Computed values

Within DFT-r2SCAN, a Zn atom (bonded to 4 O; 3.66 Å from the defect) at interstitial H (charge +1; as a hydroxyl; nearest metals Ga at 2.3 Å, Ga at 2.5 Å, In at 3.2 Å, Ga at 3.4 Å and In at 3.5 Å) in InGaZnO4 (amorphous, quench rate = 270 K/ps) (remark: such values missed their lab check; a learned potential made the glass; includes a lasting rearrangement of the glass) is found to have a ⁶⁷Zn quadrupolar coupling constant C_Q of 18.8 MHz and an asymmetry parameter of the nuclear quadrupole interaction of 0.87.